Computed values

## rutile magnesium fluoride (P4₂/mnm, no. 136), point defect Mn_Mg
r²SCAN with HSE06 band edges results
remark: this method missed its lab check on levels
zero phonon line (electron capture at charge +1): 5.79 eV
relaxation energy (electron capture at charge +1): 2.28 eV
mean phonon energy (electron capture at charge +1): 70 meV
lower bound on the Huang Rhys factor (electron capture at charge +1): 32.7
classical barrier to nonradiative capture (electron capture at charge +1): 1.36 eV
emission width at 300 K (electron capture at charge +1): 1.00 eV

## cubic cadmium telluride, point defect Znᵢ
DD-RSH-CAM results
remark: a lower state may be missing; a charge may not be stable; this method missed its lab check on levels
zero phonon line (hole capture at charge +1): 1.54 eV
relaxation energy (hole capture at charge +1): 0.31 eV
mean phonon energy (hole capture at charge +1): 16 meV
lower bound on the Huang Rhys factor (hole capture at charge +1): 19.5
classical barrier to nonradiative capture (hole capture at charge +1): 1.23 eV
emission peak if radiative (hole capture at charge +1): 1.23 eV

## calcium fluoride (Fm3̄m, no. 225), point defect Nb_Ca
HSE06 hybrid DFT results
zero phonon line (electron capture at charge +2): 4.76 eV
relaxation energy (electron capture at charge +2): 2.42 eV
mean phonon energy (electron capture at charge +2): 46 meV
lower bound on the Huang Rhys factor (electron capture at charge +2): 52.3
classical barrier to nonradiative capture (electron capture at charge +2): 0.56 eV
emission peak if radiative (electron capture at charge +2): 2.34 eV

## MgZn₇Se₈ (F4̄3m, no. 216), point defect P_Mg, chemically ordered alloy
HSE06 hybrid DFT results
zero phonon line (hole capture at charge 0): 1.69 eV
relaxation energy (hole capture at charge 0): 0.88 eV
mean phonon energy (hole capture at charge 0): 11 meV
lower bound on the Huang Rhys factor (hole capture at charge 0): 82.2
classical barrier to nonradiative capture (hole capture at charge 0): 0.19 eV
emission peak if radiative (hole capture at charge 0): 0.81 eV

## magnesium aluminum oxide spinel, point defect K_Al
DD-RSH-CAM results
zero phonon line (electron capture at charge -1): 5.76 eV
relaxation energy (electron capture at charge -1): 1.50 eV
mean phonon energy (electron capture at charge -1): 71 meV
lower bound on the Huang Rhys factor (electron capture at charge -1): 21.1
classical barrier to nonradiative capture (electron capture at charge -1): 3.02 eV
emission peak if radiative (electron capture at charge -1): 4.26 eV

## Zn₄SeS₃ (P4̄3m, no. 215), point defect Bi_Zn, chemically ordered alloy
HSE06 hybrid DFT results
zero phonon line (hole capture at charge 0): 2.24 eV
relaxation energy (hole capture at charge 0): 0.61 eV
mean phonon energy (hole capture at charge 0): 19 meV
lower bound on the Huang Rhys factor (hole capture at charge 0): 31.8
classical barrier to nonradiative capture (hole capture at charge 0): 1.09 eV
emission peak if radiative (hole capture at charge 0): 1.63 eV

## Al₇BN₈ (Cm, no. 8), point defect Ir_B, chemically ordered alloy
DD-RSH-CAM results
zero phonon line (hole capture at charge -1): 3.32 eV
relaxation energy (hole capture at charge -1): 0.96 eV
mean phonon energy (hole capture at charge -1): 69 meV
lower bound on the Huang Rhys factor (hole capture at charge -1): 14.1
classical barrier to nonradiative capture (hole capture at charge -1): 1.44 eV
emission peak if radiative (hole capture at charge -1): 2.36 eV

## YAG (yttrium aluminum garnet), point defect Arᵢ
r²SCAN with HSE06 band edges results
remark: the carriers may be the host's own; a lower state may be missing; the guest may have taken a host atom's site
zero phonon line (electron capture at charge +2): 3.37 eV

## silicon carbodiimide nitride (Aea2, no. 41), point defect Moᵢ
HSE06 hybrid DFT results
remark: a lower state may be missing; this method missed its lab check on levels
zero phonon line (electron capture at charge +1): 3.58 eV
relaxation energy (electron capture at charge +1): 1.03 eV
mean phonon energy (electron capture at charge +1): 75 meV
lower bound on the Huang Rhys factor (electron capture at charge +1): 13.7
classical barrier to nonradiative capture (electron capture at charge +1): 1.57 eV
emission peak if radiative (electron capture at charge +1): 2.54 eV

## zinc-blende ZnTe, point defect Auᵢ
DD-RSH-CAM results
remark: a lower state may be missing; a charge may not be stable; this method missed its lab check on levels
zero phonon line (hole capture at charge 0): 1.98 eV
relaxation energy (hole capture at charge 0): 0.27 eV
mean phonon energy (hole capture at charge 0): 18 meV
classical barrier to nonradiative capture (hole capture at charge 0): 2.67 eV
emission peak if radiative (hole capture at charge 0): 1.71 eV
emission width at 300 K (hole capture at charge 0): 0.29 eV

## tetragonal lead titanium oxide (P4mm, no. 99), vanadium at the Pb position
r²SCAN with HSE06 band edges results
remark: this method missed its lab check on levels
zero phonon line (electron capture at charge +3): 1.66 eV

## Ga₃AlP₄ (P4̄3m, no. 215), point defect Co_Al, chemically ordered alloy
HSE06 hybrid DFT results
remark: this method missed its lab check on levels
zero phonon line (electron capture at charge 0): 1.99 eV
relaxation energy (electron capture at charge 0): 0.17 eV
mean phonon energy (electron capture at charge 0): 31 meV
lower bound on the Huang Rhys factor (electron capture at charge 0): 5.3
classical barrier to nonradiative capture (electron capture at charge 0): 5.00 eV
emission peak if radiative (electron capture at charge 0): 1.82 eV

## ferroelectric lithium tantalate, vanadium at the Ta position
HSE06 hybrid DFT results
remark: a less sure level; this method missed its lab check on levels
zero phonon line (hole capture at charge -1): 2.93 eV
relaxation energy (hole capture at charge -1): 1.26 eV
mean phonon energy (hole capture at charge -1): 75 meV
lower bound on the Huang Rhys factor (hole capture at charge -1): 16.7
classical barrier to nonradiative capture (hole capture at charge -1): 0.55 eV
emission peak if radiative (hole capture at charge -1): 1.67 eV

## MgZnSe₂ (P4̄m2, no. 115), point defect Ta_Zn, chemically ordered alloy
r²SCAN+rVV10 with HSE06 band edges results
zero phonon line (electron capture at charge +2): 1.70 eV
relaxation energy (electron capture at charge +2): 0.37 eV
mean phonon energy (electron capture at charge +2): 30 meV
lower bound on the Huang Rhys factor (electron capture at charge +2): 12.6
classical barrier to nonradiative capture (electron capture at charge +2): 1.19 eV
emission width at 300 K (electron capture at charge +2): 0.34 eV

## InAlP₂ (P4̄m2, no. 115), point defect Siᵢ
r²SCAN with HSE06 band edges results
remark: a lower state may be missing
zero phonon line (electron capture at charge +1): 1.30 eV
relaxation energy (electron capture at charge +1): 0.55 eV
mean phonon energy (electron capture at charge +1): 26 meV
lower bound on the Huang Rhys factor (electron capture at charge +1): 20.9
classical barrier to nonradiative capture (electron capture at charge +1): 0.26 eV
emission width at 300 K (electron capture at charge +1): 0.41 eV

## rhombohedral perovskite lanthanum aluminum oxide, point defect C_La
r²SCAN with HSE06 band edges results
remark: this method missed its lab check on levels
zero phonon line (hole capture at charge -1): 2.82 eV

## ScAl₇N₈ (Cm, no. 8), vanadium at the Al position, ordered compound, not a random alloy, Wyckoff site 2a, 4 × N at d_avg = 1.91 Å
r²SCAN with HSE06 band edges results
remark: this method missed its lab check on levels
zero phonon line (hole capture at charge 0): 2.76 eV
relaxation energy (hole capture at charge 0): 0.73 eV
mean phonon energy (hole capture at charge 0): 82 meV
lower bound on the Huang Rhys factor (hole capture at charge 0): 8.9
classical barrier to nonradiative capture (hole capture at charge 0): 1.41 eV
emission width at 300 K (hole capture at charge 0): 0.60 eV

## rhombohedral yttrium oxyfluoride (R3̄m, no. 166), point defect Se_O
r²SCAN with HSE06 band edges results
zero phonon line (electron capture at charge +2): 4.35 eV
relaxation energy (electron capture at charge +2): 2.88 eV
mean phonon energy (electron capture at charge +2): 44 meV
lower bound on the Huang Rhys factor (electron capture at charge +2): 65.1
classical barrier to nonradiative capture (electron capture at charge +2): 0.19 eV
emission width at 300 K (electron capture at charge +2): 1.01 eV

## Al₈SbAs₇ (F4̄3m, no. 216), point defect Ni_Al, ordered alloy, 16e, local environment 3As+1Sb, average bond 2.49 Å
HSE06 hybrid DFT results
remark: this method missed its lab check on levels
zero phonon line (electron capture at charge 0): 1.17 eV
relaxation energy (electron capture at charge 0): 0.15 eV
mean phonon energy (electron capture at charge 0): 35 meV
lower bound on the Huang Rhys factor (electron capture at charge 0): 4.2
classical barrier to nonradiative capture (electron capture at charge 0): 1.77 eV
emission peak if radiative (electron capture at charge 0): 1.03 eV

## 2H-molybdenum(IV) sulfide, point defect K_Mo
DD-RSH-CAM results
remark: not converged with the cell's size; a lower state may be missing
zero phonon line (electron capture at charge -1): 0.74 eV
classical barrier to nonradiative capture (electron capture at charge -1): 0.47 eV
emission peak if radiative (electron capture at charge -1): 0.57 eV

## luzonite Ga₃AlAs₄ (P4̄3m, no. 215), point defect K_Ga, chemically ordered alloy
r²SCAN with HSE06 band edges results
zero phonon line (hole capture at charge -2): 0.87 eV
relaxation energy (hole capture at charge -2): 0.20 eV
mean phonon energy (hole capture at charge -2): 19 meV
classical barrier to nonradiative capture (hole capture at charge -2): 0.56 eV
emission width at 300 K (hole capture at charge -2): 0.25 eV

## Ga₇AlAs₈ (F4̄3m, no. 216), point defect H_As, ordered alloy, 16e site, 4 Ga neighbours at a mean 2.46 Å
r²SCAN with HSE06 band edges results
zero phonon line (electron capture at charge +2): 0.77 eV
relaxation energy (electron capture at charge +2): 0.30 eV
classical barrier to nonradiative capture (electron capture at charge +2): 0.18 eV

## InAl₇N₈ (Cm, no. 8), point defect Sr_In, chemically ordered alloy
r²SCAN with HSE06 band edges + a polaron self-interaction correction results
remark: this method missed its lab check on levels
zero phonon line (electron capture at charge 0): 2.72 eV
relaxation energy (electron capture at charge 0): 0.72 eV
mean phonon energy (electron capture at charge 0): 69 meV
lower bound on the Huang Rhys factor (electron capture at charge 0): 10.4
classical barrier to nonradiative capture (electron capture at charge 0): 1.39 eV
emission width at 300 K (electron capture at charge 0): 0.56 eV

## Aurivillius-phase SrBi2Ta2O9 (Cmc21), Ir on Ta's site
r²SCAN with HSE06 band edges results
zero phonon line (hole capture at charge -1): 2.13 eV
relaxation energy (hole capture at charge -1): 0.77 eV
mean phonon energy (hole capture at charge -1): 69 meV
lower bound on the Huang Rhys factor (hole capture at charge -1): 11.2
classical barrier to nonradiative capture (hole capture at charge -1): 0.60 eV
emission width at 300 K (hole capture at charge -1): 0.58 eV